According to r2SCAN+rVV10, the band of the rock of CH3 bonded to C (mixed with the bend of CH bonded to two C and N; the 4th highest in wavenumber of 8 such; 2 modes per cell) at the reacting site after the step SiH3(NiPr2) → SiH3* + NiPr2* on clean Mo(110) (1.1 nm² cell) (remark: such values missed their lab check in r2SCAN+rVV10; the product may have lower forms) has a mean harmonic wavenumber weighted by IR intensity of 880 cm⁻¹ and a vibrational wavenumber in the harmonic approximation with hydrogen exchanged for deuterium of 642 cm⁻¹.
At the LAK with a full core hole on r2SCAN geometries level, an O atom (neighbours Ga at 1.92 Å (which has 5 O), Zn at 1.98 Å (5 O), Zn at 1.98 Å (4 O), Ga at 2.14 Å (4 O); 2.7 Å from the defect) at an O vacancy (charge 0; the missing O was bonded to 1 In, 1 Ga and 2 Zn; nearest metals Ga at 1.7 Å, In at 1.9 Å, Zn at 2.0 Å, Zn at 2.6 Å and Ga at 2.8 Å) in a-InGaZnO (In:Ga:Zn = 2:1:3) (1 eV broadening, energy scale calibrated to ZnO's measured peak) (remark: not checked against measurements; a learned potential made the glass; it may ionize in a larger cell) shows a σ_peak (O K-edge absorption, 1st of 3 peaks) of 0.98 Mb, an oxygen K-edge photoabsorption cross section at peak 2 of 3 of 0.78 Mb and a photoabsorption cross-section σ at the 3rd of 3 O K-edge peaks of 0.81 Mb.
According to r2SCAN, W on Hf's site near the interface of amorphous HfO2 on amorphous InGaZn4O7 (0.6 Å into the amorphous HfO2 from interface 1, at a site bonded to 5 O, Fermi level at the VBM of amorphous InGaZn4O7, against bcc W and hcp Hf) (remark: one site in one model; not checked against measurements) has a formation energy of the +2 charge state of 0.62 eV.
At the r2SCAN on HSE06 geometries level, the F(O)-Sc(Hf) complex in monoclinic HfO2 (space group P21/c, no. 14) (charge -1, spin 1/2, on the O site with 3 Hf at a mean 2.08 Å, about C1 symmetry, nucleus: Hf with 7 O at 2.04 to 2.24 Å, 3.54 Å from the atom with the most spin) (remark: hardly checked against measurements for such a metal; the orbital term is left out, and may be large; the isotropic part lacks core polarization) shows an A_iso(¹⁷⁷Hf) of 9.47 MHz and a ¹⁷⁷Hf anisotropic hyperfine parameter b (A∥ = a + 2b) of -0.33 MHz.
According to r2SCAN with HSE06 band edges, H on Se's site in MgZn3Se4 (space group P-43m) (an ordered alloy) (remark: this method missed its lab check) has a highest stable charge state of 1 e and a lower limit of the stable charge states of -1 e.
At the PBEsol level, the band of the symmetric C-H stretch of CH2 bonded to C and N (3 modes per cell) at the reacting site after the step Si-H* + Hf(NEt2)4 → Si-Hf(NEt2)3* + HNEt2 on Si(100)-(2×1), with one H on each dimer atom (1.2 nm² cell) (remark: not checked against measurements; the product may have lower forms) shows an out-of-plane IR intensity per cell of 17 km/mol.
At the PBEsol ΔSCF on r2SCAN+rVV10 geometries level, a surface O atom (bonded to H and Si, and to Ga of the adsorbate; donating an H bond to O; 0.1 Å below the adsorbate-free surface's top heavy atom) beside intact adsorbed GaI3 on (101) surface of α-cristobalite SiO2 with a single-silanol density of 4.9 nm⁻² (coverage 0.61 per nm²) (remark: its lab check passed, but had no case like this) shows an O 1s binding energy (referenced to the vacuum level of the adsorbate-free surface, calibrated to one measured line) of 539.17 eV and an O 1s binding energy shift relative to the substrate peak of 1.23 eV.
According to r2SCAN, Be migration by the vacancy mechanism in theta-Al2O3 (space group C2/m) (path: the lowest for long-range travel along one line, on Al's site, paired with a vacancy of Al, charge -4) (remark: the pair may not be bound; a rival form or path lies close; it may have changed its form; not checked against measurements) has an Em at -2% biaxial (001) in-plane strain of 2.670 eV.
At the r2SCAN level, an O atom (bonded to 4 Zn; 3.71 Å from the defect) at interstitial H (charge -1; as H on metal; nearest metals Zn at 1.5 Å, Zn at 1.8 Å, Zn at 2.1 Å, Zn at 2.7 Å and Zn at 3.1 Å) in a-InZnO (In:Zn = 1:3) (remark: such values missed their lab check; a learned potential made the glass; usually not the lowest form at this charge) shows a C_Q (e²qQ/h) of ¹⁷O of 1.70 MHz and an electric-field-gradient (EFG) asymmetry η of 0.66.
At the ωB97M-V/SMD//B3LYP-D4 level, the aqueous oxidation of the Ge-Si bond of Ge(OH)3-SiH3 (a cluster model of SiGe) by H2O2 with F⁻ (3 further explicit waters, etchant at 1 mol/L, its parts already together, multistep oxidation) (remark: this method missed its lab check) shows an electronic energy of the entrance-channel complex relative to the separated-reactant asymptote of -56.1 kJ/mol, an electronic energy of TS1 (Si–F bond formation) relative to the isolated reactants of -25.5 kJ/mol, an electronic energy of the first intermediate relative to the separated reactants (with the bond whole) of -52.1 kJ/mol, a ΔE(TS2, Ge–Si cleavage) relative to separated reactants of -33.0 kJ/mol, an electronic energy of the second intermediate relative to the separated reactants (with the bond broken and nothing in its place) of -80.1 kJ/mol and an electronic energy of the third transition state relative to the separated reactants, Si-O forms and H transfer of -57.3 kJ/mol.
According to r2SCAN+rVV10, Pd(Hf) in 1T-HfS2 (space group P-3m1, no. 164) has a Q_Bader(Pd), q = 0 of 0.62 e, a Q_Bader(Pd), q = -1 of 0.57 e and a Q_Bader(Pd), q = -2 of 0.42 e.
At the HISS level, N substituting for O, with H added, near the a-Al2O3/a-InGaZn4O7 interface (2.2 Å into the amorphous InGaZn4O7 from interface 1) (remark: one site in one model; not checked against measurements) shows an energy gain on capture of a free H atom (positive if bound) without change of the charge state 0 of 4.23 eV and an Eb(H) at EF = EC of a-InGaZn4O7 (vs. free H atom, Eb > 0 means bound) of 3.16 eV.
At the r2SCAN ΔSCF on r2SCAN+rVV10 geometries level, an N atom (in C6H18N3Ti; bonded to 2 C and Ti) of the adsorbed product of the step Ti(NMe2)4 → Ti(NMe2)3* + NMe2* on bare Ir(111) (coverage 0.98 per nm²) (remark: not checked against measurements; the product may have lower forms; the hole is probably overscreened in this small cell) shows a N 1s BE shift vs. N bonded to 2 C and Ti in Ti(NMe2)4(g) (adsorbate-free surface WF added) of 0.51 eV and a final-state (screening) part of the N 1s shift (relative to N bonded to 2 C and Ti in gaseous Ti(NMe2)4, after adding the adsorbate-free surface's work function) of -1.77 eV.
At the RPBE//rev-vdW-DF2 level, I on Al3Ta(110), Al-terminated and precovered with 17.2 Al adatoms/nm² (1.4 nm² cell) (remark: the same calculation in rev-vdW-DF2 missed its lab check on clean surfaces) shows an Ead (negative = bound) of -2.23 eV and a change in adsorption energy relative to the clean surface (positive = weaker binding) of 0.26 eV.
According to r2SCAN, vanadium (V, which isn't a vacancy) on Si's site next to interstitial C in 4H-SiC (space group P63mc) (4H polytype, charge 0, Cs symmetry, atom: the defect's C, with 1 C, 1 Si and 1 V as neighbours) has a single-atom spring constant k_max along the stiffest direction with all other atoms clamped of 68.2 eV/Å², a second-largest eigenvalue of the single-atom Hessian (all other atoms frozen) of 23.8 eV/Å² and an on-site force constant along the softest direction (all other atoms fixed) of 8.34 eV/Å².
According to ωB97X-D3(BJ), gaseous CrCp(NH2)⁺ (quartet, cation of: amido(cyclopentadienyl)chromium) has an E_ZPE of 3.014 eV.